Calculated properties

## MgHg$_{3}$Zn$_{2}$Te$_{6}$ (space group P3m1, #156)
PET-OMat-S (machine-learned potential) results
c$_{44}$: 12.58 GPa
Poisson's ratio (Hill): 0.318
v$_{L}$ (polycrystal): 2.987 km s⁻¹
polycrystalline shear wave velocity: 1.544 km s⁻¹
Debye temperature from elastic constants: 158.8 K

## AgCuAl (space group C2/m, #12), +1.5% biaxial strain in the (001) plane
EAM (force field) results
remark: doubtful: it relaxed to a cell whose proportions differ from the given one's by over 8%
atomic volume: 16 Å³ per atom

## ordered ZrS$_{1.5}$Te$_{0.5}$ (space group P3m1, #156)
PET-MAD-S 1.6 (machine-learned potential) results
remark: doubtful: it includes the strain energy of another functional's geometry
E$_{f}$: -1.5 eV atom⁻¹

## orthorhombic PdS$_{2}$
r2SCAN results
average DOS within approximately ±0.4 eV of the Fermi level: 0.134 states/eV per atom

## BaYAs (space group I4/mmm, #139)
PBE results
average DOS within approximately ±0.2 eV of the Fermi level: 1.031 states/eV per atom

## Ga2LuAlO6 (space group R3), -1% uniaxial strain along [0001]
PBE results
directionally averaged hole effective mass (harmonic mean): 2.119 m0
E(ε) − E(0): 0.804 meV/atom
σ (uniaxial, tension positive): -2.160 GPa

## ZrTi2VSi4 (space group Pmmm), at 5 GPa
PBEsol results
average DOS within approximately ±0.2 eV of the Fermi level: 0.564 states/eV per atom

## Fe2Co3Ni3 (space group Pmmm)
PBE results
atomic volume: 11 Å³ per atom

## ordered Sc$_{0.75}$Al$_{0.25}$N (space group P4/mmm, #123)
PBEsol results
atomic volume: 11 Å³ per atom

## FePt$_{3}$ (space group P4/mmm, #123), at 4.5 GPa
r2SCAN results
total magnetic moment per atom: 0.0 μB per atom
measured: FePt3 (disordered, Fm-3m) at ambient pressure: saturation moment per atom = 1 μB (disordered by plastic deformation, 24.9 at.% Fe)

## In3GaO6 (space group R3)
HSE06 results
theoretical E$_{g}$^dir: 3.058 eV

## K$_{4}$Cd$_{2}$CS$_{2}$ (space group P4/mmm, #123), at 2 GPa
PBE results
theoretical E$_{g}$: 0.0 eV

## ZrTi3V2N6 (space group Pmm2)
MACE-MPA-0 (machine-learned potential) results
atomic volume: 10 Å³ per atom

## Cd$_{6}$S$_{3}$Se$_{2}$Te (space group P4/mmm, #123)
PBE results
calculated density: 6.301 g/cm^3
mean NN distance: 2.789 angstrom
a: 4.034 angstrom
cell length c: 17.11 angstrom
avg. NN distance at the Cd site (6 neighbors): 2.852 angstrom

## InBi (space group R$\bar{3}$m, #166)
PET-OMat-S (machine-learned potential) results
total-energy difference E − E_F$\bar{4}$3m: 30.91 meV/atom

## AgCu$_{2}$Al (space group Imm2, #44), -1.6% uniaxial strain along [001]
PBEsol results
a: 3.710 angstrom
b: 3.798 angstrom
cell length c: 22.82 angstrom
calculated density: 8.118 g/cm^3
mean NN distance: 2.607 angstrom
shortest Ag nearest-neighbour distance: 2.655 angstrom

## monoclinic In$_{2}$Ge$_{2}$O$_{7}$
PBE0@PBE results
theoretical E$_{g}$^dir: 4.185 eV
measured: band gap = 4.43 eV

## Li$_{2}$TaNbO$_{6}$ (space group R$\bar{3}$, #148)
PBE results
directionally averaged hole effective mass (harmonic mean): 1.744 m0

## LuTaO$_{4}$ (space group Pmn2$_{1}$, #31)
r2SCAN results
theoretical E$_{g}$: 4.9 eV

## Mn2CoPd (space group P4/mmm)
PBE results
calculated density: 8.452 g/cm^3
mean NN distance: 2.563 angstrom
a: 2.979 angstrom
cell length c: 6.094 angstrom
avg. NN distance at the Mn site (13 neighbors): 2.732 angstrom

## Fe3Zn (space group Pm-3m)
PET-OMat-S (machine-learned potential) results
E$_{f}$: 0.0 eV atom⁻¹

## WMoP2I2 (space group Pmc2_1), -4.5% biaxial strain in the (010) plane, other dimensions held
r2SCAN results
theoretical E$_{g}$: 0.0 eV

## ordered RuGe$_{0.5}$Si$_{0.5}$ (space group P4/mmm, #123)
PBEsol results
E$_{f}$: -0.5 eV atom⁻¹

## ordered Al$_{0.75}$In$_{0.25}$As (space group P$\bar{4}$3m, #215), +1% uniaxial strain along [110], other dimensions held
HSE06@PBE results
theoretical E$_{g}$: 1.8 eV